DFT results

- amorphous InGaZnO4, In atom (bonded to 5 O; 2.73 Å from the defect) at an O vacancy holding one H (charge -1; as H on metal; the missing O was bonded to 1 In and 3 Zn; nearest metals In at 1.4 Å, Zn at 2.2 Å, Zn at 2.4 Å, Zn at 3.0 Å and In at 3.2 Å): r²SCAN (remark: not checked against measurements; a learned potential made the glass; metals trap two of the electrons, and in HSE06 such forms are almost never as stable as charge +1; includes a lasting rearrangement of the glass; without the cell's charged background, about 0.2 eV higher per unit of positive charge; with the core hole its sign may differ) initial-state In 1s core-level binding energy shift relative to the In average in the defect-free film -0.19 eV, In 1s binding energy shift in the initial-state approximation, relative to the same atom without the defect -0.11 eV
- gas-phase reaction ZnH(NEtMe) → ZnH + NEtMe: a collision-limit estimate on ωB97M-V//PBE0-D3(BJ) (remark: not checked against measurements; unsure, as CCSD(T) disagrees) log10(k∞,max/s⁻¹) at 200 °C -14.2, log10(k∞,max/s⁻¹) at 300 °C -8.6, log10(k∞,max/s⁻¹) at 400 °C -4.6
- aqueous cleavage of the Si-O bond of Si(OH)3-OCH3 (a cluster model of deposited SiO2) by F⁻, with 3 extra explicit water molecules and 1 M etchant, via an associative route: LC-ωPBE-D3(BJ)/SMD//B3LYP-D4 (remark: this method missed its lab check) Δ‡G at 25 °C (greatest increase from the reactants or any preceding local minimum) 78.9 kJ mol⁻¹, lg(k/s⁻¹) per bond from Eyring theory at 25 °C and c(etchant) = 1 mol/L -1.0
- gas-phase dissociative ionization e⁻ + MgCp2 → MgCp⁺ + Cp + 2 e⁻: r2SCAN-D4//ωB97X-D3(BJ) (remark: not checked against measurements) thermochemical threshold at 0 K 9.93 eV
- dangling bond on an N atom bonded to two Si and one Ga, near Si3N4/polar-GaN interfaces, 1.4 Å into the amorphous Si3N4 from interface 1, the Ga face, (0001), of GaN against Si3N4, total charge 0, reaction: N• + H2 → N-H + H: r2SCAN + harmonic transition-state theory (remark: one path at one site in one model; only H's modes are counted; no tunnelling; not checked against measurements) ratio of forward rate constants for H and D, kf(H)/kf(D), at 125 °C 3.5, ratio of forward rate constants for H and D, kf(H)/kf(D), at 400 °C 2.5, factor by which the reverse reaction is faster with hydrogen than with deuterium at 125 °C 2.5, factor by which the reverse reaction is faster with hydrogen than with deuterium at 400 °C 2.0
- amorphous Si40C44H60 (SiC:H, [H] = 42 at.%), reaction Si-H + H2 → Si-H + H2 of one molecule with one Si-H bond, at one 1.48 Å bond picked as typical, with the attacked Si bonded to H at 1.48, C at 1.84, C at 1.88 and C at 1.95 Å, and the leaving H to 1 Si, in the product: r2SCAN+rVV10 (remark: the glass is a bond-switching model) Bader charge on Si at the site of attack 2.71 e, net Bader charge on the reacting molecule's attacking H -0.67 e
- a Si dangling bond (backed by three Si) near the interface of HfO2 on Si(001), 0.7 Å into the Si from interface 2, the lower (001) face of Si against HfO2, total charge +1, reaction: Si-H + H on an anion → bare Si + H2: HSE06 + transition-state theory with a kT/h prefactor (remark: one path at one site in one model; may include a change elsewhere in the stack; this method missed its lab check) decadic logarithm of the forward rate constant in 1/s, corrected for zero-point energy, at 125 °C -9.9, decadic logarithm of the forward rate constant in 1/s, corrected for zero-point energy, at 400 °C -0.4
- amorphous multicomponent oxide with In, Ga and Zn cations in a mole ratio of 2:3:1, O atom (bonded to 1 In and 2 Ga; 3.37 Å from the defect) at an O vacancy (charge +2; the missing O was bonded to 2 Ga and 1 Zn; nearest metals Zn at 1.6 Å, Ga at 2.4 Å, Ga at 2.7 Å, Zn at 3.5 Å and Ga at 3.5 Å): r²SCAN (remark: such values missed their lab check; a learned potential made the glass) ¹⁷O NMR quadrupolar coupling parameter C_Q 4.27 MHz, η (EFG) 0.71
- hydroxyl-covered monoclinic ZrO2(-111) with a bridging OH density of 4.5 × 10¹⁴ cm⁻², surface O atom (bonded to H and 3 Zr; 1.0 Å below the adsorbate-free surface's top heavy atom) beside reacted NF3 (split into NO (with O from the slab, with no bond to the surface) and 3 × F (on Zr)), surface concentration Γ = 0.75 nm⁻²: PBEsol ΔSCF on r2SCAN+rVV10 geometries (remark: its lab check passed, but had no case like this; other products may be lower) O 1s core-level binding energy (CLBE, from the surface's pre-adsorption vacuum level, aligned to one measured peak) 536.38 eV, O 1s core-level shift with respect to the substrate line 1.55 eV
- bare (100)-oriented silicon surface with asymmetric dimers in a primitive (2×2) pattern, Mo atom (in Cl2MoO; bonded to O and 2 Cl, and to Si of the surface) of reacted MoOCl4 (split into Cl2MoO (on Si) and 2 × Cl (on Si)), surface concentration Γ = 0.85 nm⁻²: r2SCAN ΔSCF on r2SCAN+rVV10 geometries (remark: its lab check passed, but had no case like this; its calibration, in a metal, may not carry over; other products may be lower; less sure, as electrons probably drifted into a level that the hole pulls down; less sure for a transition metal in a compound) Mo 3d5/2 core-level binding energy (CLBE, from the surface's pre-adsorption vacuum level, aligned to one measured peak) 234.28 eV
- third transition state in the aqueous cleavage of the Si-O bond of Si(OSiH3)F2-OSiH3 (a cluster model of SiO2) by water (helped by H2PO4⁻), 3 further explicit waters, etchant at 1 mol/L, associative path; at this point: H transfer: B3LYP-D4/C-PCM r(Si–O_leaving) 1.841 Å, absolute value of the imaginary frequency 610 cm^-1
- Cu2O(100) with 5.6 bridging OH per 100 Å² (model for the native oxide on copper), bis(ethylcyclopentadienyl)ruthenium adsorbed on a full inhibitor layer of (dimethylamino)trimethylsilane (bound by SiMe3(NMe2) + H* → SiC3H9* + C2H7N; 2.8 per nm²), 1.43 nm² supercell: transition-state theory on r2SCAN+rVV10 (remark: not checked against measurements; with estimated vibrations) kB T² d ln k_des/dT for molecular desorption at 250 °C 0.57 eV, log10 of the frequency factor for molecular desorption in s⁻¹ at 250 °C 18.2, log10 of the molecular desorption rate constant in s⁻¹ at 150 °C 11.4, log10 of the molecular desorption rate constant in s⁻¹ at 250 °C 12.8
- isolated neutral Mo–Ir atom pair, lowest state found, referenced to the free atoms: scalar-relativistic LDA (remark: not checked against measurements) interatomic potential energy U(r) at r = 0.8 Å 657.3 eV, interatomic potential energy U(r) at r = 0.9 Å 387.1 eV, interatomic potential energy U(r) at r = 1 Å 230.2 eV
- bare W(110), reaction Mo(CO)6 → Mo(CO)5* + CO* at a full inhibitor layer of butanal (bound by butanal → C4H7O* + ½ H2; 4.0 per nm²), less one molecule per cell,, 1.48 nm² cell, gas at 10 Pa: transition-state theory on r2SCAN+rVV10 (remark: not checked against measurements; an upper limit; with estimated vibrations) log10 of net reaction events per site per second at 150 °C, disregarding competing reactions 4.2, log10 of net reaction events per site per second at 250 °C, disregarding competing reactions 4.2, log10 of net reaction events per site per second at 350 °C, disregarding competing reactions 4.1
- InPt2Y (No. 194), r2SCAN lattice parameters and atomic positions: HSE06 areal ballistic conductance for transport normal to the (0001) plane 0.446 ×10¹⁵ S/m², areal ballistic conductance for transport normal to the (10-10) plane 0.611 ×10¹⁵ S/m², areal ballistic conductance for transport normal to the (11-20) plane 0.599 ×10¹⁵ S/m², areal ballistic conductance for transport normal to the (10-11) plane 0.598 ×10¹⁵ S/m²
- non-crystalline Al2O3 with 7.2 surface OH groups per square nanometer, reaction Ru(tmm)(CO)3 → Ru(tmm)(CO)2* + CO (Ru(tmm)(CO)3 = tricarbonyl(trimethylenemethane)ruthenium) at a full inhibitor layer of acetylacetone (enol) (bound by Hacac + OH* → C5H7O2* + H2O; 3.6 per nm²), less one molecule per cell,, 1.11 nm² supercell: rev-vdW-DF2//r2SCAN+rVV10 (remark: not checked against measurements; an unconfirmed saddle; one patch of a glass that a learned potential made; the slab has a lower form) apparent barrier (transition state vs. separated reactants) 1.92 eV, activation energy from the adsorbed state 2.29 eV, shift of the transition-state energy by the inhibitor, inhibited less uninhibited surface, each at its best site 1.05 eV
- free-standing HfO2 slab (parent phase: monoclinic P21/c, orientation: (-111), cation layers: 6), clean surfaces, 2 Al substituting for Hf and 1 O vacancy per 44 Å² cell, dopants in the central layers: r2SCAN+rVV10 (remark: not checked against measurements; the k-mesh can miss a band edge) depth of the valence band maximum below the higher of the two surface vacuum levels 6.87 eV, ionization energy of the surface with the lower vacuum level 6.81 eV, electron affinity (E_vac − EC), higher-E_vac face 2.72 eV, electron affinity (EA) on the lower-vacuum-level side 2.66 eV, calculated band-gap energy (counting any surface states) 4.14 eV
- gaseous RhO, name: rhodium monoxide: ωB97M-V without VV10//ωB97X-D3(BJ) (remark: not checked against measurements) α_iso (static, electronic) 5.60 Å³
- gas-phase ion-pair formation e⁻ + mmp → Me2CO⁺ + CH2OMe⁻ (rearranged) + e⁻, parent molecule: 1-methoxy-2-methyl-2-propoxyl radical: r2SCAN-D4//ωB97X-D3(BJ) (remark: not checked against measurements) thermochemical threshold at 0 K 7.62 eV
- non-crystalline SiO2 with 4.1 surface OH groups per square nanometer, reaction O-H* + MoOCl4 → O-MoOCl3* + HCl, 1.45 nm² supercell: r2SCAN+rVV10 (remark: this method missed its lab check on barriers; one patch of a glass that a learned potential made; the slab has a lower form) activation energy from the adsorbed state 0.52 eV, apparent barrier (transition state vs. separated reactants) -0.44 eV
- gaseous SnF4(NCMe)⁺, doublet, rearranged, cation of: (acetonitrile)tetrafluorotin: ωB97X-D3(BJ) ZPE 1.533 eV
- gas-phase reaction RuCp2 + H2 → RuCpH + CpH: r2SCAN-D4//PBE0-D3(BJ) (remark: not checked against measurements) reaction enthalpy change, ΔH_rxn (298 K) 358.8 kJ mol⁻¹
- otherwise H-passivated 4H-SiC(000-1), reaction C2H4(g) → C2H4* (addition to dangling bonds; one C atom bonds to the bare site) at a bare C atom, neighbouring C capped by H, 0.98 nm² simulation cell: ωB97M-V//r2SCAN+rVV10 (remark: not checked against measurements) adsorption energy before reaction, E(adsorbed) − E(separated) -0.24 eV, reaction energy with the separated reactants as the zero of energy, to the product -0.94 eV
- the hcp Re(0001) / fcc Ir(111) junction, listed from the bottom up, strained by up to 0.7%, close-packed rows parallel: r2SCAN + Landauer transport (remark: this method missed its lab check; an idealized interface) area-specific resistance 0.844 fΩ m², average electron reflection coefficient, incident from the bottom Re 55.0 %, mean electron reflectance for downward incidence from the upper Ir 62.3 %, ballistic Landauer conductance per unit area 0.6944 ×10¹⁵ S/m²
- wurtzite AlN with 16.7% In on the cation sublattice, zero stress, single Al40In8N48 SQS, lowest-energy unconstrained switching path found, 48 f.u. reversed: r²SCAN (remark: not checked against measurements) switching barrier Eb 89.9 meV per formula unit
- RhF6 on Si-terminated MnP-type RhSi(011), axes b < a < c: RPBE//rev-vdW-DF2 (remark: the same calculation in rev-vdW-DF2 missed its lab check on binding energies) Gibbs adsorption energy within the harmonic approximation at 200 °C and 10 Pa -4.25 eV, Gibbs adsorption energy within the harmonic approximation at 300 °C and 10 Pa -4.02 eV, Gibbs adsorption energy within the harmonic approximation at 400 °C and 10 Pa -3.78 eV
- GaAs, pair made of B replacing Ga and an interstitial H atom (B_Ga–H_i), lowest-energy structure taken separately for each charge: r²SCAN relaxation volume in charge state +1 with the Fermi level at the valence band maximum -8.3 Å³, relaxation volume at charge +1, Fermi level at the bottom of the conduction band 9.5 Å³, lower bound over defect orientations of the formation energy change per unit tensile biaxial strain in the (001) plane, charge +1, Fermi level at VBM 22 meV/%, (dE_f/dε_∥)_max over orientations, (001) biaxial strain, tension positive, q = +1, EF = E_VBM 53 meV/%, lowest slope of formation energy vs. tensile strain among defect orientations, uniaxial stress along [110], charge +1, Fermi level at the valence band maximum -12 meV/%, strain coefficient of the formation energy (tension positive) for uniaxial loading along [110] with free lateral relaxation, most positive over orientations, charge +1, Fermi level at EV 36 meV/%
- splitting of a free PtOCl molecule into neutral PtCl and O fragments: PBE0-D3(BJ)//ωB97X-D3(BJ) (remark: not checked against measurements; a ground state's spin is unsure) dissociation energy at 0 K 3.95 eV
- gas-phase reaction C6H5NH2 + cyclo[CH2SiH2CH2SiH2] → C6H5NHSiH2CH2SiH2CH3, second reactant: a molecular model of a carbosilane ring of two Si; surface modeled: a low-k organosilicate: PBE0-D3(BJ)//ωB97X-D3(BJ) (remark: not checked against measurements) enthalpy change from reactants to products at 298 K -138.4 kJ mol⁻¹
- freestanding (101)-oriented rutile SnO2 (P42/mnm) film 6 cation layers thick, surface oxygen replaced by fluorine (2 F per O), 1 O exchanged per side per 27 Å²: r2SCAN+rVV10 (remark: not checked against measurements) vertical distance from cation layer 1 to cation layer 2, counted from the surface and averaged over the upper and lower faces 2.631 Å, vertical distance from cation layer 2 to cation layer 3, counted from the surface and averaged over the upper and lower faces 2.661 Å, vertical distance from cation layer 3 to cation layer 4, counted from the surface and averaged over the upper and lower faces 2.651 Å
- Hf0.5Zr0.5O2 (orthorhombic, (100) orientation) on Al2O3 (amorphous), model's only Zr atom bonded to six O in the orthorhombic Hf0.5Zr0.5O2 in a stack: PBEsol on HSE06 geometries (remark: atoms' shifts narrowly missed their lab check; one small model of the interface; the alloy is an ordered stand-in) initial-state Zr 3d binding-energy shift (relative to the mean line inside the orthorhombic Hf0.5Zr0.5O2) -0.37 eV
- SiClI2 on Si-terminated C54-TiSi2(111): rev-vdW-DF2 (remark: this method missed its lab check) energy of formation from HCl(g), SiH4(g), HI(g) and H2(g) -3.38 eV